Calculated properties

gaseous Co(EtCp)(OH)⁺, singlet, cation of: (ethylcyclopentadienyl)(hydroxo)cobalt
functional: r²SCAN-D4//ωB97X-D3(BJ)
remark: the triplet is spin-contaminated, so the true gap may differ much; a ground state's spin is unsure
electronic energy of the triplet relative to the singlet: 0.49 eV